{"compound": "W₂TiVO₈", "space_group": "Cmmm", "method": "MACE-MPA-0 (machine-learned potential)", "remark": "doubtful: it relaxed to a cell whose proportions differ from the given one's by over 8%", "lowest optical phonon at the zone centre (negative if imaginary) [cm⁻¹]": -300.9}
{"compound": "Pt7PdGeSi7", "space_group": "Pm", "system": "neutral Si vacancy (site 4 of 7), 32-atom cell", "method": "PBEsol", "density of states within about 0.4 eV of the Fermi level [states/eV per atom]": 0.240}
{"compound": "rocksalt tantalum(IV) carbide", "method": "PBEsol", "lattice constant a [Å]": 4.443, "experiment": "a = 4.456 Å"}
{"compound": "LuSc₃Os₈", "space_group": "P3m1", "method": "PBE", "energy of formation [eV/atom]": -0.36}